Ti4MgC3N2 (R-3m) was studied in PBEsol, where its density equals 4.73 g/cm³, its energy above competing phases equals 48 meV/atom and its states at Fermi level equals 0.12 per eV per atom.

Within r2SCAN, Ga2CaO4 (P21/m) is found to have a density of 5.11 g/cm³ and a cohesive energy of 5.17 eV/atom.